First-principles data

| formula | space group | system | measured | method | remark | result |
|---|---|---|---|---|---|---|
| Ag3F5 | C2/m | - | - | DFT (r2SCAN) | has imaginary modes | largest imaginary phonon frequency -56 1/cm |
| Pb₂O₄C | P2₁2₁2₁ | conduction electrons | - | r2SCAN+SOC | - | Seebeck coefficient S at T = 600 K and doping concentration 1e+18 cm⁻³ -697 μV/K; Seebeck coefficient S at T = 600 K and doping concentration 1e+19 cm⁻³ -499 μV/K; Seebeck coefficient S at T = 600 K and doping concentration 1e+20 cm⁻³ -304 μV/K; Seebeck coefficient S at T = 600 K and doping concentration 1e+21 cm⁻³ -123 μV/K |
| CdCaSrP₂ | Cmc2₁ | - | - | r2SCAN+rVV10 | - | root mean square displacement (RMSD) of Sr along the crystallographic a axis at 298 K 0.094 angstrom; root-mean-square displacement of strontium atoms along b at 298 K 0.093 angstrom; Sr c-axis RMS displacement at 298 K 0.132 angstrom; root mean square displacement (RMSD) of Ca along the crystallographic a axis at 298 K 0.093 angstrom; root-mean-square displacement of calcium atoms along b at 298 K 0.106 angstrom; Ca c-axis RMS displacement at 298 K 0.087 angstrom |
| CaGeF | R3̄m | - | - | DFT (r2SCAN) | - | calcium phonon band centre 182 1/cm; germanium phonon band centre 171 1/cm; fluorine phonon band centre 238 1/cm |
| CuSiAsS | R3m | at 600 K | - | DFT (r2SCAN) | - | 50% quantile of the κL-weighted phonon frequency distribution for a 100 nm grain size 71 1/cm; 90% quantile of the κL-weighted phonon frequency distribution for a 100 nm grain size 145 1/cm |
| BiAgBa | P6₃/mmc | - | - | r2SCAN+SOC | The undoped crystal's own electrons and holes change the coefficient by 10 μV/K or more up to 10¹⁹ per cm³ at 300 K, up to 10¹⁹ at 600 K and up to 10²⁰ at 900 K, and the second set's often at heavier doping and lower temperature too. Those values, of which some even have their sign reversed, hang on the overlap, and on giving electrons and holes the same relaxation time. r2SCAN can close a real gap | intrinsic carrier density at 300 K 6.4e+18 per cm³; intrinsic carrier density at 600 K 2.1e+19 per cm³; intrinsic carrier density at 900 K 4.4e+19 per cm³ |
| HfCu2P2 | P-3m1 | - | - | DFT (r2SCAN) | - | ħω_p,a 2.4 eV; c-axis plasma frequency 2.9 eV |
| AlSb | - | - | refractive index = 3.5 (at the band gap energy) | DFT (r2SCAN) | - | powder SHG coefficient 53.4 pm/V; largest second-harmonic generation d coefficient for all-parallel polarisations 73.0 pm/V; refractive index (RI) 3.186; Miller's rule coefficient Δ 0.070 pm/V |
| MnMgSi₂O₆ | C2/c | at 600 K | - | r2SCAN+U | - | 50% quantile of the κL-weighted phonon frequency distribution for a 100 nm grain size 114 1/cm; 90% quantile of the κL-weighted phonon frequency distribution for a 100 nm grain size 534 1/cm |
| CeTeCl | P4/nmm | at 300 K | - | r2SCAN+rVV10 | - | a-axis lattice thermal conductivity 4.3 W/mK; κph ∥ b 4.3 W/mK; LTC along the c-axis 3.2 W/mK |
| ScAgSe₂ | P2₁2₁2₁ | at 300 K | - | DFT (r2SCAN) | - | phonon frequency below which 50% of the heat is carried 31 1/cm; phonon frequency below which 90% of the heat is carried 211 1/cm |
| Cd₃MgS₄ | P4̄3m | conduction electrons | - | r2SCAN+SOC | - | Seebeck coefficient S at T = 300 K and doping concentration 1e+18 cm⁻³ -290 μV/K; Seebeck coefficient S at T = 300 K and doping concentration 1e+19 cm⁻³ -119 μV/K; Seebeck coefficient S at T = 300 K and doping concentration 1e+20 cm⁻³ -32 μV/K |
| CuDyBaTe₃ | Cmcm | at 300 K | - | r2SCAN+rVV10 | - | lattice contribution to the thermal conductivity along a within one grain of size 100 nm 1.9 W/mK; phonon thermal conductivity in the b direction inside one 100 nm grain 0.66 W/mK; lattice contribution to the thermal conductivity along c within one grain of size 100 nm 1.1 W/mK |
| tetradymite-type Bi₂Te₂Se | - | - | - | r2SCAN+rVV10 | - | heat capacity per unit mass at 300 K 0.165 J/(g K) |
| CdAg₂SiS₄ | Pmn2₁ | - | - | DFT (r2SCAN) | - | fixed-lattice dE_CBM/dT at 300 K -0.16 meV/K; ZPR_c at fixed lattice constants -43 meV; CB edge energy shift ΔEc at 300 K excluding lattice expansion -76 meV |
| alpha-Nd₂S₃ | - | at 300 K | thermal conductivity = 2.26 W/(m K) (α, 300 K, approximate) | DFT (r2SCAN) | - | lattice thermal conductivity 2.7 W/mK; κL (isotopically pure) 2.7 W/mK; lattice contribution to the thermal conductivity with 100 nm grains 2.0 W/mK; lattice heat diffusivity 1.7 mm²/s; CV 1.61 MJ/(m³ K); heat-capacity-weighted phonon–phonon linewidth in per cent of frequency 2.0 |